Simulation summary

| Compound | Symmetry | System | Method | Remark | Result | experiment |
|---|---|---|---|---|---|---|
| GaZn3Y4 | R-3m | V_Y⁰ center (next to 3 Ga and 5 Zn), supercell size: 32 atoms, reference: pure elements | PBEsol | - | defect formation enthalpy ΔHf 2.36 eV | - |
| Al2GaPSb2 | Cm | (010) face, t_film = 6.3 Å | PBEsol | - | surface energy γ 0.70 J m⁻² | - |
| W7Ag | Cmmm | (100) surface, 7.9 Å film | r2SCAN | - | DOS within ~0.2 eV of EF 0.710 states/eV per atom | - |
| SnTi2TaS8 | C2/m | V_S⁰ center (site 2 of 4), supercell size: 24 atoms, reference: pure elements | PET-MAD-S 1.6 (machine-learned potential) | doubtful: it includes the strain energy of another functional's geometry | defect formation enthalpy ΔHf 2.64 eV | - |
| YFe4Sn6 | I-42m | (001) surface, 14.1 Å film | r2SCAN | - | DOS within ~0.2 eV of EF 0.511 states/eV per atom; spin polarisation of the electronic states near the Fermi level -27.54 %; highest spin moment of any atom 2.798 μB | - |
| NiTiSrAs2 | I-4m2 | - | r2SCAN+rVV10 | - | atomic volume 20.0 Å³ per atom | - |
| Al11NaN12 | P1 | intermediate pair configuration | HISS | - | calculated maximum gap around the Fermi energy 3.120 eV; calculated HOMO-LUMO gap 1.645 eV; cell spin magnetic moment 4 μB; highest spin moment of any atom 0.666 μB | - |
| InIrO4 | P2/c | In_Ir⁰ center, supercell size: 24 atoms, reference: pure elements | MS2 | doubtful: it includes the strain energy of another functional's geometry | defect formation enthalpy ΔHf -1.72 eV | - |
| Pd2CeSi2 | - | (100) surface slab, ~8 Å thick, outermost Ce replaced by Sr | PBEsol | - | net spin moment 0.03 μ_B/atom | - |
| Cu2Ti3 | I4/mmm | - | PBEsol | - | wavenumber of the lowest-lying optical phonon at the Brillouin zone centre (negative if imaginary) 153.4 cm^-1 | - |
| Ag2YbSi2 | I4/mmm | (100) face, t_film = 4.1 Å | HISS | - | calculated bandgap 0.00 eV | - |
| AgCuAsO4 | I-4 | Cd substituting for Ag, 1 in 4 | r2SCAN+rVV10 | - | cell spin magnetic moment 3 μB; highest spin moment of any atom 0.538 μB | - |
| zinc blende AlAs | - | (110) face, t_film = 16.1 Å | HSE06@PBE | - | calculated bandgap 1.68 eV | bulk AlAs (F-43m): band gap = 2.13 eV (indirect) |
| TaCl4 | C2/m | V_Cl⁰ center (site 1 of 3), calculated in a cell of 40 atoms | GW (G0W0@HSE06) | doubtful | calculated maximum gap around the Fermi energy 2.135 eV | - |
| SnZnP2 | Fdd2 | - | HSE06 | - | hole effective mass mh* harmonically averaged over directions 0.201 m_e | - |
| WMo3S2Se6 | Pm | neutral Mo vacancy (site 3 of 3), 24-atom cell, from the pure elements | r2SCAN+rVV10 | doubtful: the cell, or its vacuum, may be too small for this result | defect formation enthalpy ΔHf 5.66 eV | - |